Crystal, Symmetry, Case, Theory, Remark, Result
P6₃mc phase of ZnO with 1.39% of its zinc atoms replaced by titanium (5.9×10²⁰ cm⁻³), -, "periodic dopants in the neutral charge state, lattice vectors of the r2SCAN-relaxed undoped host, spin-orbit effects omitted", LAK on r2SCAN geometries, not checked against measurements, shift of the valence band edge on doping (aligned at the host's cores) -0.012 eV; spectral weight kept by the valence band edge 92 %; share of the valence band edge on Ti 0.1 %; shift of the conduction band edge on doping (aligned at the host's cores) -0.014 eV; spectral weight kept by the conduction band edge 99 %; share of the conduction band edge on Ti 0.5 %
C on O's site with added F near the interface of amorphous SiO2 on amorphous InGaZnO4 (model 2), -, 3.7 Å into the amorphous InGaZnO4 from interface 1, TASK, one site in one model; a metastable level in HSE06; the glass itself may hold the carrier; includes a wider rearrangement of the stack; an unsure charge correction; the same calculation in HSE06 missed its lab check, transition level above valence band of amorphous InGaZnO4 (+4/+3) 0.12 eV
rutile SnO2 with 0.8 substitutions per nm² (2 Br for one O) on its originally clean (110) facet, -, 1.29 nm^2 surface supercell, r2SCAN+rVV10, sensitive to the slab's thickness, mean Bader charge (added Br bonded to 2 Sn) -0.49 e; mean Br-Sn bond length (added Br bonded to 2 Sn) 2.661 Å
orthorhombic IrSi, Pnma, "W interstitial migration, b is the shortest and c the longest lattice vector", RPBE on r2SCAN geometries, not checked against measurements, migration barrier (along [010]) 1.45 eV; migration barrier (within the (100) plane) 1.46 eV; migration barrier (in all three dimensions) 1.51 eV; solution energy at the highest saddle (against bulk W) 4.65 eV
zinc-blende SiGe, F-43m, "interstitial W, an ordered alloy, charge +1, spin 1/2, about C3v symmetry, nucleus: Ge with 4 Si at 2.40 Å, 4.92 Å from the atom with the most spin", DD-PBE0 on HSE06 geometries, sensitive to the k-mesh, net spin on the atom (in its Voronoi cell) 0.054 electrons
"indium gallium oxide (amorphous, 1 In per 1 Ga)", -, "Ga atom (bonded to 4 O; 3.71 Å from the defect) at an O vacancy (charge 0; the missing O was bonded to 2 In and 1 Ga; nearest metals Ga at 1.6 Å, In at 2.0 Å, In at 2.3 Å, In at 3.6 Å and In at 3.7 Å)", DFT (r2SCAN), "such values missed their lab check; a learned potential made the glass; the sign means little, as η is near 1", quadrupole coupling C_Q of ⁷¹Ga -18.5 MHz; field-gradient asymmetry η 0.98
"amorphous mixed oxide of indium, gallium and zinc in the atomic proportions 2:1:2", -, "O atom (bonded to 1 In, 1 Ga and 1 Zn; 3.72 Å from the defect) at an O vacancy holding two H (charge +2; as one H on metal and a hydroxyl; the missing O was bonded to 2 In and 1 Zn; nearest metals In at 1.8 Å, Zn at 2.5 Å, Zn at 2.7 Å, In at 2.8 Å and Zn at 3.2 Å)", LAK on r2SCAN geometries, such values missed their lab check; a learned potential made the glass; the structure isn't a minimum in HSE06; includes a lasting rearrangement of the glass, quadrupole coupling C_Q of ¹⁷O 5.24 MHz
F-terminated m-HfO2(-111) (18.3 F nm⁻²), -, "reaction Hf* + CH3CN(g) → Hf(CH3CN)* at a top Hf atom (originally bonded to 6 F; already out on the surface, 6.3 Å from its lattice site), 1.31 nm² supercell with the surface rebuilt", RPBE//r2SCAN+rVV10, "not checked against measurements; the surface has many rebuilt forms, and lower ones may exist; the surface is metastable, as it has a lower form", reaction energy of the ligand's uptake 0.32 eV
bare β-Si3N4(10-10), -, "Hf atom (bonded to 4 Cl, and to 2 N of the surface) of intact adsorbed HfCl4, coverage 0.76 per nm²", r2SCAN ΔSCF on r2SCAN+rVV10 geometries, "its lab check passed, but had no case like this; partly dissociated, with a bond stretched by over 18%; its calibration, in a metal, may not carry over; at best metastable, as a reacted form is lower; less sure, as electrons probably drifted into a level that the hole pulls down; less sure for a transition metal in a compound", "core-level Hf 4f7/2 binding energy (from the vacuum level of the adsorbate-free surface, calibrated to one measured line) 24.10 eV"
wurtzite AlN, -, "N_i–N_i pair, charge +2, Cs symmetry, atom: the other of the defect's two N, with 2 N and 1 Al as neighbours", DFT (r2SCAN), -, "on-site force constant (stiffest axis, with all other atoms held) 64.2 eV/Å²; on-site force constant (middle axis, with all other atoms held) 49.8 eV/Å²; on-site force constant (softest axis, with all other atoms held) 11.0 eV/Å²"
decomposition of adsorbed CCHCHCCO to adsorbed CCHCHC and adsorbed CO on the Pt(111) surface, -, -, rev-vdW-DF2, -, C-C distance in the transition state (breaking bond) 1.92 Å; magnitude of the transition state's imaginary frequency (rigid slab) 406 cm-1; net Bader charge on the adsorbate in the transition state -0.37 e; zero-point correction to the forward barrier -0.05 eV
monoclinic YAl3N4, Cm, "Gd_Al, ordered alloy, Wyckoff position 2a, coordinated by 4 N at an average distance of 1.96 Å, chemical potentials referenced to the elemental phases", rev-vdW-DF2 with HSE06 band edges, not converged with the cell's size; the guest's 4f shell is frozen; not checked against measurements, formation energy with Fermi level in mid gap 0.16 eV; most stable charge with Fermi level in mid gap 0.00 e
monoclinic ZrO2, -, "Nb_Zr, net magnetization 1 μB (q = 0), 2 μB (q = -1)", HISS, "from an extrapolated curve; such barriers missed their lab check, and real ones can be far lower", classical capture barrier from the configuration-coordinate curves (electron capture at charge 0) 0.01 eV
cubic CoAl, Pm-3m, [111] compression with full transverse and shear relaxation, RPBE, past the first instability in r2SCAN, true compressive stress (at 18% compressive strain) 133.1 GPa; true compressive stress (at 20% compressive strain) 161.6 GPa; true compressive stress (at 22% compressive strain) 193.7 GPa; true compressive stress (at 24% compressive strain) 229.1 GPa; true compressive stress (at 26% compressive strain) 269.1 GPa; true compressive stress (at 28% compressive strain) 315.3 GPa
diamond cubic Si, Fd-3m, "Zn_Si–Li_i pair, charge 0, spin 1/2, about C1 symmetry, nucleus: Si with 4 Si at 2.36 to 2.37 Å, 5.91 Å from the atom with the most spin", PBEsol on HSE06 geometries, probably depends on the cell's size; the isotropic part lacks core polarization, isotropic ²⁹Si hyperfine coupling a -5.29 MHz; axial ²⁹Si hyperfine coupling b (A∥ = a + 2b) -3.57 MHz
"TaN/Al0.86B0.14N/TaN stack in short circuit ((0001)-oriented wurtzite film, N-terminated (111) electrodes)", -, "8 cation monolayers, zigzag-chain minority-cation order, rs-TaN epitaxially strained to the film, single-domain state", RPBE on r2SCAN+rVV10 geometries, the same calculation in r2SCAN+rVV10 missed its lab check; an electrode reconstructed; an interface reacted; includes any change in the interface's bonding, change in the electron barrier on polarization switching (pointing away from the electrode minus toward it) -0.61 eV
the reaction MoO2Cl2* → MoOCl2* + O* on Si-terminated Mo3Si(110) precovered with 7.4 Cl per nm², -, 1.35 nm² cell, rev-vdW-DF2, "the layer rearranges into a higher form than its reference, and a lower one may exist", Mo-O distance in the transition state (breaking bond) 2.53 Å; magnitude of the transition state's imaginary frequency (rigid slab) 90 cm-1; net Bader charge on the adsorbate in the transition state -2.45 e; zero-point correction to the forward barrier -0.03 eV
protolytic elimination of CH4 from Al(CH3)3 + HBr to form Al(CH3)2Br in the gas phase, -, -, PBE0-D3(BJ)//ωB97X-D3(BJ), -, reaction enthalpy at 298 K -173.8 kJ/mol
α-cristobalite SiO2(101) with 4.9 single Si-OH groups per nm², -, "reaction O-AlMeCl* + O3 → O-AlCl(CH2-OOOH)* (oxidant's insertion; following O-H* + AlMe2Cl → O-AlMeCl* + CH4; the grafted Al is bonded to one O and one OH of the surface), periodic surface cell, 1.63 nm²", r2SCAN+rVV10, not checked against measurements, "adsorption energy before reaction (negative if bound) -0.42 eV; reaction energy (from the separated reactants to the product) -2.16 eV; reaction energy (from the separated reactants to the product, at the best site found) -2.33 eV"
CH* + O* → OH* + C* on the Ir(100) surface, -, -, harmonic transition-state theory on r2SCAN+rVV10//rev-vdW-DF2, the same calculation in rev-vdW-DF2 missed its lab check on barriers, "log10 of the forward rate constant in s⁻¹ (200 °C, per site at unit coverages) -2.8; log10 of the forward rate constant in s⁻¹ (300 °C, per site at unit coverages) -0.1; log10 of the forward rate constant in s⁻¹ (400 °C, per site at unit coverages) 1.8; log10 of the backward rate constant in s⁻¹ (300 °C, per site at unit coverages) 0.0"
tetragonal MoSi2, I4/mmm, "solute In atoms, rich limits from the elemental reference phases or the onset of spontaneous vacancy formation, neglecting secondary compound phases", PBEsol on r2SCAN geometries, "not checked against measurements; may not be converged with the cell's size; a lower, disordered structure isn't counted; this route is in doubt", "equilibrium activation energy of diffusion as an interstitial, from its most stable site (Mo-rich) 7.72 eV; equilibrium activation energy of diffusion as an interstitial, from its most stable site (Si-rich) 6.82 eV"
cubic CdTe, F-43m, "Al on Cd's site at the Cd core of the Frank partial of interstitial type, b = 1/3⟨111⟩, ξ = ⟨110⟩, SF plane (111), best core geometry from the search, supercell length 18.5 Å per defect along the line", DFT (r2SCAN), -, "distance from Al to its nearest atom (at the core, charge +1) 2.60 Å; Löwdin charge of Al (at the core, charge +1) 0.22 e; distance of its best site from the core's centre (charge +1) 4.4 Å; excess Voronoi volume of its best site in the clean core (charge +1) -6.7 %"
zinc-blende GaP, F-43m, "Ga_i, net magnetization 1 μB (q = 0), 0 μB (q = -1)", hybrid DFT (HSE06), "one charge is never the lowest (negative U); such barriers missed their lab check, and real ones can be far lower", Marcus capture barrier (electron capture at charge 0) 0.13 eV
Ru(chd)(CO)3 adsorbed on Ru(10-15) precovered with 5.9 O per nm², -, "1.69 nm² cell, chd: 1,3-cyclohexadiene", optB88-vdW//rev-vdW-DF2, "the same calculation in rev-vdW-DF2 missed its lab check on clean surfaces; a ligand is bound by another atom than usual; the layer rearranges into a higher form than its reference, and a lower one may exist; an adsorbed state may be short-lived; it may split as it lands; the search may have missed a lower arrangement of the layer; it binds differently on the clean surface", change in adsorption energy from the clean surface (positive if weaker) 1.71 eV